Computed values

Compound & Symmetry & Theory & Remark & Energy of mixing from Cd6S2SeTe3 and Zn6S2SeTe3 in the Cm structure [meV/atom] \\
\hline
Zn5CdS2SeTe3 & Cm & rSCAN & doubtful: it includes the strain energy of another functional's geometry & -6.831 \\